First-principles data

## amorphous gallium-zinc oxide (1:1 Ga:Zn), O atom (bonded to 1 Ga and 3 Zn; 3.75 Å from the defect) at an O vacancy holding two H (charge +2; as one H on metal and a hydroxyl; the missing O was bonded to 2 Ga and 1 Zn; nearest metals Ga at 1.7 Å, Ga at 1.9 Å, Zn at 2.3 Å, Zn at 2.7 Å and Ga at 3.4 Å)
LAK on r2SCAN geometries results
remark: such values missed their lab check; a learned potential made the glass
quadrupole coupling C_Q of ¹⁷O: -2.84 MHz